First-principles data

- amorphous GaZnO_x (Ga/Zn = 5/1), O atom (neighbours Ga at 1.83 Å (which has 4 O), Ga at 1.97 Å (4 O), Zn at 2.01 Å (4 O); H at 2.08 Å; 2.08 Å from the defect) at interstitial H (charge 0; as unbonded H; nearest metals Zn at 2.4 Å, Ga at 2.6 Å, Ga at 2.7 Å, Ga at 2.7 Å and Ga at 2.8 Å): HSE06 on r²SCAN geometries (remark: a learned potential made the glass; this form is never the stable one in HSE06) Fermi contact coupling A_iso of ¹⁷O -65.0 MHz, smallest-magnitude principal component of the oxygen-17 hyperfine interaction -45.0 MHz, principal ¹⁷O hyperfine coupling constant of intermediate magnitude -46.0 MHz, largest-magnitude principal component of the oxygen-17 hyperfine interaction -104 MHz
- Si (silicon), pair made of substitutional tellurium and fluorine in an interstitial position, q = 0, S = 1/2, approximately C_3v symmetry: PBEsol on HSE06 geometries (remark: the cell is far too small for this state; sensitive to the k-mesh) sum of F atomic spin populations 0.00 electrons, sum of Si atomic spin populations 0.97 electrons, sum of Te atomic spin populations 0.03 electrons
- AlN (aluminum nitride), molybdenum-on-aluminum substitution, charge +2, spin 1/2, about Cs symmetry, nucleus: Al with 4 N at 1.85 to 1.95 Å, 3.17 Å from the atom with the most spin, mean of 2 alike: PBEsol on HSE06 geometries (remark: the isotropic part lacks core polarization) isotropic ²⁷Al HFCC 19.0 MHz, b(²⁷Al) = (A_∥ − A_iso)/2 1.70 MHz
- 4H-silicon carbide, pair made of a carbon-on-silicon antisite defect and a vanadium-on-silicon substitution, 4H polytype, charge +1, Cs symmetry, local vibrational mode: the 2nd highest of 6 found about its light atoms, mostly of atoms other than the defect's C, in a phonon gap: HSE06 at r²SCAN's lattice (remark: its lab check passed, but had no case like this; the defect has a further local mode, which wasn't calculated) harm. freq. 731 1/cm